With DFT-r2SCAN, we obtain for Zn3BiO3F5 in P21/m an optical dielectric constant calculated with r2SCAN of 3.89. Calculations on SnSrF6 in R-3 with DFT-r2SCAN yield an optical dielectric constant calculated with r2SCAN of 2.31. With DFT-r2SCAN, we obtain for HgBe2Se3 in C2221 an optical dielectric constant calculated with r2SCAN of 7.04. With DFT-r2SCAN, we obtain for WSc2O6 in P2/c an optical dielectric constant calculated with r2SCAN of 5.16. With DFT-r2SCAN, we obtain for kukharenkoite-(La) (Ba2LaC3O9F) an optical dielectric constant calculated with r2SCAN of 2.93. With DFT-r2SCAN, we obtain for CuLiTe in F-43m an optical dielectric constant calculated with r2SCAN of 8.20. With DFT-r2SCAN, we obtain for GaCuGeTe4 in I-4 an optical dielectric constant calculated with r2SCAN of 12.52. Calculations on Ga3Cu2AgO6 in P-3m1 with DFT-r2SCAN yield an optical dielectric constant calculated with r2SCAN of 5.49. With DFT-r2SCAN, we obtain for Ba4O7 in I4/mmm an optical dielectric constant calculated with r2SCAN of 3.51. Calculations on BiHSe2O6 in Cc with DFT-r2SCAN yield an optical dielectric constant calculated with r2SCAN of 3.80. Calculations on CuLuSe2 in Pnma with DFT-r2SCAN yield an optical dielectric constant calculated with r2SCAN of 8.07. With DFT-r2SCAN, we obtain for CaLi2O2 in P63/mmc an optical dielectric constant calculated with r2SCAN of 3.17.